{"compound": "Nd2Re3B6", "space_group": "#15", "method": "DFT-r2SCAN", "V/N [Å3/atom]": 12}
{"compound": "In2Ti4N5", "space_group": "#166", "system": "neutral In vacancy", "method": "DFT-r2SCAN", "change in net spin moment caused by a single vacancy [μ_B]": 0.00}